First-principles data

Calculations on CuHg2ScSe4 (I-4, no. 82) with SevenNet-l3i5 (machine-learned potential) yield a lowest optical phonon at the zone centre (negative if imaginary) of 26.55 cm⁻¹. With PET-MAD-S 1.6 (machine-learned potential), we obtain for HfSi5C4Ge2 (P3m1, no. 156) a lowest optical phonon at the zone centre (negative if imaginary) of 24.78 cm⁻¹. With DFT (r2SCAN), we obtain for KNa2As (Immm, no. 71) a calculated band gap of 1.21 eV. Calculations on CaAgSeCl (R-3m) (+3% biaxial strain in the (0001) plane, other dimensions held) with rVV10 yield a lowest optical phonon at the zone centre (negative if imaginary) of 41.64 cm⁻¹. With DFT (r2SCAN), we obtain for Rb2PbCd2Te4 (C2/m, no. 12) (with the lattice vectors of Rb2PbCd2Se4) a lowest optical phonon at the zone centre (negative if imaginary) of 40.26 cm⁻¹. Calculations on MoRuSi (I4mm, no. 107) with DFT (r2SCAN) yield a lattice constant a of 2.874 Å, a lattice constant c of 9.796 Å, a density of 9.239 g/cm³ and a mean distance to the nearest neighbour of 2.513 Å. Calculations on PtPd2 (Cmcm) (-4.5% uniaxial strain along [001], other dimensions held) with DFT (PBEsol) yield a lowest optical phonon at the zone centre (negative if imaginary) of 109.1 cm⁻¹. Calculations on Hf4GaSi (I422, no. 97) with DFT (r2SCAN) yield a density of states within about 0.2 eV of the Fermi level of 0.650 states/eV per atom, a Drude plasma energy (mean over directions) of 3.873 eV, a Drude plasma energy (in the basal plane) of 3.133 eV, a Drude plasma energy (along c) of 5.036 eV, a resistivity times mean free path, ρλ (mean over directions) of 14.79 10⁻¹⁶ Ω m² and a resistivity times mean free path, ρλ (in the basal plane) of 21.92 10⁻¹⁶ Ω m². Calculations on Pb3C2Ge (Imm2, no. 44) with HSEsol+SOC yield a volume of 21.3 Å³ per atom. With r2SCAN+D3(BJ), we obtain for Ta2NbSi3C6 (P3m1, no. 156) an energy of formation of -0.05 eV per atom. With r2SCAN+rVV10, we obtain for CoGa2Se4 (I-42m) (+0.75% biaxial strain in the (001) plane) a net moment of 0.00 μB per atom. With MACE-MPA-0 (machine-learned potential), we obtain for Ta5Pd2 (I4/mmm, no. 139) (ε_biax = +2.4% in the (001) plane) (remark: without LO-TO splitting) a top optical phonon of 145 cm⁻¹. With DFT (r2SCAN), we obtain for InAl3N2P2 (P3m1) (on the lattice of GaAl3N2P2) (remark: doubtful: the gap is so narrow that the bands may be crossed or inverted) a calculated smallest direct gap of 0.044 eV. With N12, we obtain for Sc2TaAsO8 (Cmmm, no. 65) a mean electronic relative permittivity of 5.125 and a long-wavelength refractive index (mean over directions) of 2.264. With rMS-RPBEl, we obtain for Ba3BiO (Pm-3m) a volume of 33.1 Å³ per atom. Calculations on Eu2Fe4AsP3 (Amm2, no. 38) with DFT (PBEsol) yield a density of 7.841 g/cm³, a mean distance to the nearest neighbour of 2.353 Å, a lattice constant a of 5.403 Å, a lattice constant b of 5.400 Å, a lattice constant c of 10.09 Å and a mean distance from the Fe site to its 4 nearest neighbours of 2.206 Å. Calculations on Ag3SnF7 (Cm, no. 8) with DFT (LDA) (remark: doubtful) yield a hole mass (harmonic mean over directions) of 6.055 m_e. With r2SCAN+SOC, we obtain for ordered Hf0.75Ti0.25P (P3m1, no. 156) a calculated band gap of 0.00 eV. Calculations on TaW3Ru2 (Cmm2, no. 35) with hybrid DFT (HSE06) yield a density of states within about 0.2 eV of the Fermi level of 0.635 states/eV per atom. Calculations on SiBiSe3 (R-3) with optB88-vdW (remark: doubtful: it includes the strain energy of another functional's geometry) yield an energy of formation of -0.41 eV per atom. Calculations on GaBP2 (P3m1, no. 156) (ε_biax = +1.5% in the (0001) plane) with HSE12s yield a calculated band gap of 0.91 eV. With PET-MAD-S 1.6 (machine-learned potential), we obtain for ScAl2GaN4 (Pmm2, no. 25) (remark: without LO-TO splitting) a top optical phonon of 723 cm⁻¹. Calculations on Ti4Si2CN (P-3m1) with HISS yield a density of states within about 0.2 eV of the Fermi level of 0.266 states/eV per atom. Calculations on Li2BeSi (F-43m, no. 216) with DFT (PBEsol) yield an elastic constant C44 of 79.43 GPa, a Poisson's ratio (Hill average) of 0.126, a longitudinal speed of sound in a polycrystal of 9.201 km/s, a transverse speed of sound in a polycrystal of 6.021 km/s and an elastic Debye temperature of 868.6 K. With r2SCAN+rVV10+SOC, we obtain for MgAl3 (Fmmm) a volume of 17.3 Å³ per atom. Calculations on CuAu-ordered CuAlSe2 (ε_[110] = +1.6%, uniaxial) with vdW-DF-cx (remark: doubtful: differences from other cells or methods may come from unequal k-meshes, smearings or other settings; without LO-TO splitting) yield a top optical phonon of 370 cm⁻¹. With SevenNet-l3i5 (machine-learned potential), we obtain for InCuTe2 (P-42_1m, no. 113) (with the lattice vectors of ScCuTe2) a highest zone-centre vibration of the computed cell of 176.6 cm⁻¹. Calculations on zinc-blende BN (ε_[001] = -2.4%, uniaxial) with DFT (r2SCAN) yield an energy relative to the unstrained cell of 8.283 meV/atom and a uniaxial stress, positive in tension of -18.12 GPa. With DFT (r2SCAN), we obtain for NbCo5 (P-62m, no. 189) (remark: doubtful) a shear modulus (Hill average) of 70.24 GPa, a Young's modulus (Hill average) of 188.9 GPa, an elastic constant C11 of 310.8 GPa, an elastic constant C12 of 205.4 GPa, an elastic constant C13 of 116.3 GPa and an elastic constant C33 of 336.9 GPa. With LAK, we obtain for Hf3TaC2N2 (Cmmm, no. 65) (remark: doubtful: it includes the strain energy of another functional's geometry) an energy of formation of -1.32 eV per atom. With DFT (r2SCAN), we obtain for TaNb2N3 (Cm, no. 8) an energy of formation of -1.34 eV per atom. With BEEF-vdW, we obtain for ordered NbGa0.5Al1.5 (R-3m, no. 166) (external pressure of 3 GPa) a calculated band gap of 0.00 eV.